HSE06-D3(BJ)//r2SCAN+rVV10 with a ωB97M-V cluster correction run on amorphous SiO₂ surface with a coverage of 4.1 OH/nm², etch step (*O)3SiF + COF2(g) → (*O)2SiF2 + *OCOF (COF2 breaking the Si-O back bond), Si center, neighbors before reaction F (1.58 Å), O (1.60 Å), O (1.61 Å) and O (1.63 Å), scission of the 1.63 Å bond, 1.45 nm² cell (remark: r2SCAN+rVV10 missed its lab check on barriers; one patch of a glass that a learned potential made; one site of one small amorphous model; the reference surface relaxed to a lower form; the surface is metastable, as it has a lower form) finished: activation energy from the adsorbed state = 2.04 eV, ΔE‡ measured from the separated reactants = 1.62 eV, activation energy of the reverse reaction = 3.29 eV, overall energy barrier (largest rise from any state to a later one) = 2.04 eV